Calculated properties

When the Cr–Re pair (neutral atoms, isolated) (lowest electronic state found, relative to the separated-atom limit) is calculated with scalar-relativistic CCSD(T) (remark: not checked against measurements; lacks spin-orbit coupling, which matters here), the interaction potential at an internuclear distance of 1.1 Å is 71.62 eV, the interaction potential at an internuclear distance of 1.2 Å is 40.34 eV, the interaction potential at an internuclear distance of 1.3 Å is 21.65 eV, the interaction potential at an internuclear distance of 1.4 Å is 10.77 eV, the interaction potential at an internuclear distance of 1.5 Å is 4.723 eV and the interaction potential at an internuclear distance of 1.8 Å is -0.529 eV.
When the Xe–Os pair (neutral atoms, isolated) (lowest electronic state found, relative to the separated-atom limit) is calculated with scalar-relativistic LDA (remark: not checked against measurements; lacks spin-orbit coupling, which matters here), the interaction potential at an internuclear distance of 1.2 Å is 136.0 eV, the interaction potential at an internuclear distance of 1.3 Å is 88.45 eV, the interaction potential at an internuclear distance of 1.4 Å is 57.32 eV, the interaction potential at an internuclear distance of 1.5 Å is 37.13 eV, the interaction potential at an internuclear distance of 1.6 Å is 23.97 eV and the interaction potential at an internuclear distance of 1.8 Å is 9.607 eV.
We ran scalar-relativistic PBE0 on the Li–Ir pair (neutral atoms, isolated) (lowest electronic state found, relative to the separated-atom limit) (remark: not checked against measurements; lacks spin-orbit coupling, which matters here) and found that its interaction potential at an internuclear distance of 1.3 Å is 6.075 eV, its interaction potential at an internuclear distance of 1.4 Å is 3.477 eV, its interaction potential at an internuclear distance of 1.5 Å is 1.780 eV, its interaction potential at an internuclear distance of 1.6 Å is 0.588 eV, its interaction potential at an internuclear distance of 1.8 Å is -1.087 eV and its interaction potential at an internuclear distance of 2 Å is -1.965 eV.
When the Lu–Bi pair (neutral atoms, isolated) (lowest electronic state found, relative to the separated-atom limit) is calculated with scalar-relativistic CCSD(T) (remark: not checked against measurements; lacks spin-orbit coupling, which matters here), the interaction potential at an internuclear distance of 1.2 Å is 146.1 eV, the interaction potential at an internuclear distance of 1.3 Å is 97.86 eV, the interaction potential at an internuclear distance of 1.4 Å is 65.49 eV, the interaction potential at an internuclear distance of 1.5 Å is 43.77 eV, the interaction potential at an internuclear distance of 1.6 Å is 29.15 eV and the interaction potential at an internuclear distance of 1.8 Å is 12.39 eV.
We ran scalar-relativistic ωB97M-V on the K–Cd pair (neutral atoms, isolated) (lowest electronic state found, relative to the separated-atom limit) (remark: not checked against measurements) and found that its interaction potential at an internuclear distance of 3.25 Å is 0.046 eV and its interaction potential at an internuclear distance of 3.5 Å is -0.035 eV.
We ran scalar-relativistic r2SCAN on the Te–I pair (neutral atoms, isolated) (lowest electronic state found, relative to the separated-atom limit) (remark: not checked against measurements) and found that its interaction potential at an internuclear distance of 2.4 Å is -1.702 eV.
We ran scalar-relativistic r2SCAN on an isolated pair of neutral Mn and Ru atoms (lowest electronic state found, relative to the separate atoms) (remark: not checked against measurements) and found that its interaction potential at an internuclear distance of 1.2 Å is 33.37 eV, its interaction potential at an internuclear distance of 1.3 Å is 18.29 eV, its interaction potential at an internuclear distance of 1.4 Å is 9.524 eV, its interaction potential at an internuclear distance of 1.5 Å is 4.535 eV, its interaction potential at an internuclear distance of 1.6 Å is 1.701 eV and its interaction potential at an internuclear distance of 1.8 Å is -0.531 eV.
When the Ga–Ba pair (neutral atoms, isolated) (lowest electronic state found, relative to the separated-atom limit) is calculated with scalar-relativistic Hartree-Fock (remark: not checked against measurements), the interaction potential at an internuclear distance of 0.3 Å is 10181.3 eV, the interaction potential at an internuclear distance of 0.35 Å is 6893.5 eV, the interaction potential at an internuclear distance of 0.4 Å is 4811.0 eV, the interaction potential at an internuclear distance of 0.45 Å is 3377.8 eV, the interaction potential at an internuclear distance of 0.5 Å is 2441.8 eV and the interaction potential at an internuclear distance of 0.6 Å is 1374.6 eV.